r2SCAN run on La3AlO6 [R-3] finished: calculated density = 5.85 g/cm^3, cohesive energy per atom = 6.72 eV per atom
r2SCAN run on Zr2GaN [P63/mmc] finished: calculated density = 6.86 g/cm^3, formation energy with respect to competing phases = 70 meV/atom, cohesive energy per atom = 6.01 eV per atom, electronic density of states at the Fermi level N(EF) = 0.34 per eV per atom
r²SCAN+rVV10 run on TiGeSi [Cmcm] finished: calculated density = 5.48 g/cm^3, formation energy with respect to competing phases = 36 meV/atom, cohesive energy per atom = 5.11 eV per atom, electronic density of states at the Fermi level N(EF) = 0.23 per eV per atom
r2SCAN run on Ca11Al14O32 [C2] finished: calculated density = 2.56 g/cm^3, formation energy with respect to competing phases = 14 meV/atom, cohesive energy per atom = 6.18 eV per atom
r2SCAN run on Rh7Ge [Fm-3m] finished: calculated density = 11.96 g/cm^3, formation energy with respect to competing phases = 36 meV/atom, cohesive energy per atom = 5.38 eV per atom, electronic density of states at the Fermi level N(EF) = 0.87 per eV per atom
r²SCAN+U run on RbBrF4 [I4/mcm] finished: calculated density = 3.41 g/cm^3, formation energy with respect to competing phases = -63 meV/atom
r2SCAN run on Tc4Al3 [I4/mmm] finished: calculated density = 8.04 g/cm^3, formation energy with respect to competing phases = 30 meV/atom, cohesive energy per atom = 5.56 eV per atom, electronic density of states at the Fermi level N(EF) = 0.37 per eV per atom
r2SCAN run on Sb3Te2 [P-3m1] finished: calculated density = 6.19 g/cm^3, formation energy with respect to competing phases = 6 meV/atom, cohesive energy per atom = 2.51 eV per atom, electronic density of states at the Fermi level N(EF) = 0.03 per eV per atom
r²SCAN+rVV10 run on Ba2Zr7O16 [R-3] finished: calculated density = 5.93 g/cm^3, formation energy with respect to competing phases = 36 meV/atom, cohesive energy per atom = 7.39 eV per atom
r2SCAN run on Fe31Ge [Fm-3m] finished: calculated density = 7.96 g/cm^3, formation energy with respect to competing phases = 1 meV/atom, cohesive energy per atom = 4.66 eV per atom, electronic density of states at the Fermi level N(EF) = 0.70 per eV per atom
r²SCAN+rVV10 run on SrGaSiH [P3m1] finished: calculated density = 4.19 g/cm^3, formation energy with respect to competing phases = -21 meV/atom, cohesive energy per atom = 3.56 eV per atom
r2SCAN run on Fe48Sn15As [Fmm2] finished: calculated density = 8.36 g/cm^3, formation energy with respect to competing phases = 69 meV/atom, cohesive energy per atom = 4.25 eV per atom, electronic density of states at the Fermi level N(EF) = 0.56 per eV per atom